First-principles data

r²SCAN gives Sc2Au in Pnma, No. 62 a volume of 21.3 Å^3/atom.